First-principles data

With rev-vdW-DF2, we obtain for the reaction MoF5* + BH2* → MoF4* + BH2F* on Mo(110) precovered with 23.2 B per nm² (1.12 nm² cell) (remark: this method missed its lab check on clean surfaces' barriers; a ligand has nearly left the adsorbed molecule; an adsorbed state may be short-lived; the barrier may be too low, as DFT didn't follow the whole path; only an estimate, as no saddle converged; further bonds break past the saddle) an activation barrier from the separately adsorbed reactants of 0.75 eV.

Calculations on *CHCHCHCHCHO + *O → *CHCHCCHCHO + *OH on Cu(111) with RPBE//rev-vdW-DF2 yield an activation barrier from the separately adsorbed reactants of 0.80 eV.

Calculations on the surface step MoO2Br2* + Si* ⟶ MoO2Br* + SiBr* on tetragonal MoSi2(112) terminated by Si with rev-vdW-DF2 (remark: this method missed its lab check) yield an activation barrier from the separately adsorbed reactants of 0.98 eV.

Calculations on the reaction Ir(acac)3* + O* → Ir(acac)2* + CH3C(O)2CHC(CH3)O* on Ir(211) (acac: acetylacetonate) with optB88-vdW//rev-vdW-DF2 (remark: the same calculation in rev-vdW-DF2 missed its lab check; the path may rise further; only an estimate, as no saddle converged; further bonds break past the saddle) yield an activation barrier from the separately adsorbed reactants of 2.32 eV.

With RPBE//rev-vdW-DF2, we obtain for *CH3C(O)2CHC(CH3)O + *O → *CH3C(O)2CHC(CH2)O + *OH on Ru(10-15) an activation barrier from the separately adsorbed reactants of 1.27 eV.

With RPBE//rev-vdW-DF2, we obtain for the reaction Rh(CH2CHCHCH2)(Cp)* + O* → Rh(CH2CHCHCH2)* + cyclo[CH(O)CHCHCHCH]* on Rh(111) (remark: a lower path, on which other bonds change too, may exist; only an estimate, as no saddle converged) an activation barrier from the separately adsorbed reactants of 1.60 eV.

With rev-vdW-DF2, we obtain for Al(CH3)3Cl(ads) + TiCl3(ads) → Al(CH3)2Cl(ads) + Ti(CH3)Cl3(ads) on Al-terminated γ-TiAl(110) (remark: this method missed its lab check; the saddle is only one stage's, and another may be higher; DFT didn't follow the whole path) an activation barrier from the separately adsorbed reactants of 0.03 eV.

Calculations on Sc(C2H5)Br2* + H* → ScBr2* + C2H6* on Al3Sc(111) (Al/Sc termination) with r2SCAN+rVV10//rev-vdW-DF2 (remark: the same calculation in rev-vdW-DF2 missed its lab check; the saddle is only one stage's, and another may be higher; DFT didn't follow the whole path) yield an activation barrier from the separately adsorbed reactants of 0.77 eV.

Calculations on TiI4(ad) + Al(N(CH3)2)2(ad) → TiI3(ad) + Al(N(CH3)2)2I(ad) on Al3Ti(110) (Al-terminated) with RPBE//rev-vdW-DF2 (remark: the saddle is only one stage's, and another may be higher; DFT didn't follow the whole path) yield an activation barrier from the separately adsorbed reactants of 0.46 eV.